| Compound | Space group | Case | Functional | Remark | Result |
|---|---|---|---|---|---|
| monoclinic CdZn3Sr2Ge2Si2 | C2 | - | GGA-PBEsol | - | calculated Eg 0.00 eV |
| La3AlO | Pm-3m | - | GGA-PBEsol | - | compression modulus 74 GPa |
| tetragonal Cs2GeCl5Br | I4mm | - | LDA | - | calculated smallest direct gap 1.651 eV |
| tetragonal NbTaGeSi3 | P4mm | - | HSE | - | calculated Eg 0.00 eV |
| orthorhombic Ga5N4P | Imm2 | - | HSE | doubtful | directionally averaged hole effective mass (harmonic mean) 0.340 m₀ |
| tetragonal Cu2AgAu3 | P4/mmm | with the lattice vectors of Pd3AgCu2 | HSE | - | calculated Eg 0.00 eV |
| CuInZrSe3 | P21/m | - | r²SCAN | - | theoretical density 5.718 g/cm3; average nearest-neighbour interatomic distance 2.652 Å; unit-cell parameter a 8.728 Å; unit-cell edge length b 3.862 Å; length of lattice vector c 9.295 Å; cell angle beta (conventional cell) 110.1 deg |
| VPd2Au | P4/mmm | -0.75% uniaxial strain along [100] | rSCAN | - | density of states within about 0.2 eV of the Fermi energy 0.835 states/eV per atom; mean Fermi velocity ⟨vF⟩ 4.317 10⁵ m/s |
| HfTi3Ge2 | I4mm | - | HSE | - | calculated Eg 0.00 eV |
| TiCu2Sb | P4/mmm | - | HISS | - | density of states within about 0.2 eV of the Fermi energy 0.313 states/eV per atom; mean Fermi velocity ⟨vF⟩ 6.434 10⁵ m/s; arithmetic mean of the Voigt and Reuss shear moduli 63.99 GPa; E_VRH 164.2 GPa; c11 218.2 GPa; c12 113.6 GPa |
| Ga3AlBP5 | R3m | -2.25% uniaxial strain along [11-20] | GGA-PBEsol | - | calculated smallest direct gap 0.659 eV |
| MgAu2GeS4 | I-4 | - | r²SCAN | - | me* 0.14 m₀ |